First-principles data

Calculations on LaPd4In2 intermetallic (I4/mmm) with r2SCAN yield a ħω_ph at 50% of cumulative ρ(77 K) of 8.9 meV.

With HSE06+SOC, we obtain for electrons in SrMgGe (Pnma) a peak relaxation-time-normalized power factor at 300 K of 15 ×10¹⁰ W/(m K² s), a peak relaxation-time-normalized power factor at 600 K of 46 ×10¹⁰ W/(m K² s) and a peak relaxation-time-normalized power factor at 900 K of 76 ×10¹⁰ W/(m K² s).

Calculations on p-type carriers in strontium phosphide (SrP2) (P21/c) with HSE06+SOC yield a S (300 K, doping 1e+18 cm⁻³) of 528 μV K⁻¹, a S (300 K, doping 1e+19 cm⁻³) of 330 μV K⁻¹, a S (300 K, doping 1e+20 cm⁻³) of 142 μV K⁻¹ and a S (300 K, doping 1e+21 cm⁻³) of 41 μV K⁻¹.

Calculations on calcium aluminum chloride (CaAl2Cl8) (I41/acd) with r2SCAN+rVV10 and r2SCAN yield a ν of the strongest IR band of 488 1/cm, an IR intensity of the most intense mode of 484 km/mol, an IR intensity summed over all modes of 2260 km/mol and a largest ω_LO among the polar modes of 544 1/cm.